DFT results

crystal	system	theory	remark	indium-115 quadrupolar coupling C_Q [MHz]
InGaZnO4 quenched into the amorphous state at 270 K ps⁻¹	In atom (bonded to 6 O; 3.89 Å from the defect) at an O vacancy (charge 0; the missing O was bonded to 1 In, 1 Ga and 2 Zn; nearest metals Ga at 1.7 Å, In at 1.8 Å, Zn at 2.5 Å, Zn at 2.6 Å and Ga at 3.4 Å)	HSE06 on r²SCAN geometries	such values missed their lab check, which had only other elements; a learned potential made the glass; the sign means little, as η is near 1	190